First-principles data

Q: What does r²SCAN give for trigonal magnesium niobium oxide (Mg3Nb6O11) (P-3m1, #164) (remark: By 300 K the gap moves by over half of itself, which is too much for a theory of second order)?
A: The isotropic average of the static dielectric tensor is 12.9, the average polar optical phonon energy ħω_po is 76 meV and the mean phonon frequency is 46 meV.

Task: estimate the HSE06 + SOC result for holes in hexagonal Hf-Be compound HfBe5 (P6/mmm, #191).
Answer: maximum power factor divided by relaxation time at 300 K 3.0 ×10¹⁰ W/(m K² s), maximum power factor divided by relaxation time at 600 K 9.1 ×10¹⁰ W/(m K² s) and maximum power factor divided by relaxation time at 900 K 15 ×10¹⁰ W/(m K² s)

Q: What does HSE06 + SOC give for holes in monoclinic YAM (remark: The holes are so heavy that they may hop rather than move in bands, which the calculation assumes)?
A: The 300 K Seebeck coefficient when doped to 1e+18 carriers per cubic centimeter is 773 uV/K, the 300 K Seebeck coefficient when doped to 1e+19 carriers per cubic centimeter is 575 uV/K, the 300 K Seebeck coefficient when doped to 1e+20 carriers per cubic centimeter is 376 uV/K and the 300 K Seebeck coefficient when doped to 1e+21 carriers per cubic centimeter is 180 uV/K.

Task: estimate the r2SCAN + SOC result for electrons in AgCdInSe3 (Cm) (remark: The undoped crystal's own electrons and holes change the coefficient by 10 μV/K or more up to 10¹⁸ per cm³ at 600 K and up to 10¹⁹ at 900 K, and the second set's often at heavier doping and lower temperature too. Those values hang on the gap, and on giving electrons and holes the same relaxation time. r2SCAN usually makes a gap too narrow. HSE06 gives these bands a gap of 0.71 eV).
Answer: 600 K Seebeck coefficient when doped to 1e+18 carriers per cubic centimeter -130 uV/K and 600 K Seebeck coefficient when doped to 1e+19 carriers per cubic centimeter -106 uV/K

Task: estimate the r2SCAN and r2SCAN+rVV10 result for orthorhombic CsHoSiS4 (P212121, #19).
Answer: optical dielectric constant 4.33, ionic dielectric constant 4.61, optical refractive index 2.08, optical birefringence 0.207, reflectance R (hν < Eg) 0.123 and optical polarizability 23.0 Å³ per formula unit

Task: estimate the r²SCAN result for orthorhombic yttrium bismuth vanadium oxide (YBi3V4O16) (C222, #21) (remark: signs depend on the cell's orientation).
Answer: r41 (ionic) -2.35 pm/V, r63 (ionic) -0.61 pm/V and r52 (ionic) -0.39 pm/V

Task: estimate the r²SCAN result for rhombohedral rubidium lutetium oxide (RbLuO2) (R-3m, #166) (T = 600 K).
Answer: frequency at 50% cumulative lattice thermal conductivity for 100 nm grains 91 cm⁻¹ and frequency at 90% cumulative lattice thermal conductivity for 100 nm grains 171 cm⁻¹

Q: What does HSE06 give for Sr2PO3N (Pnma)?
A: The optical dielectric constant is 3.24, the optical refractive index is 1.80, the optical birefringence is 0.029, the reflectance R (hν < Eg) is 0.082 and the optical polarizability is 9.96 Å³ per formula unit.